Computed values

Tl2ZnSiSe4 (I-4) / r2SCAN+rVV10 / density: 6.31 g/cm³ / energy above competing phases: 53 meV/atom / cohesive energy: 3.32 eV/atom